First-principles data

- Cs4NaLiB2P4 (space group Cm): DFT (r2SCAN) Cs-site bond distance averaged over the first neighbor shell 3.720 Å
- Cs2Au2SeS5 (space group C2, monoclinic): hybrid DFT (HSE06) Cs-site bond distance averaged over the first neighbor shell 3.757 Å